Calculated properties

Pd9CuGa2 in No. 123
functional: r²SCAN
plasma energy: 3.89 eV
rms band velocity at the Fermi level: 2.94 ×10⁵ m/s
ρ·λ: 11.0 ×10⁻¹⁶ Ω m²
ħω_p,min: 3.71 eV
maximum plasma frequency: 3.98 eV
ρλ product along the best axis: 10.8 ×10⁻¹⁶ Ω m²

VMoCr2 in No. 225
functional: r²SCAN
volume: 13.2 Å^3/atom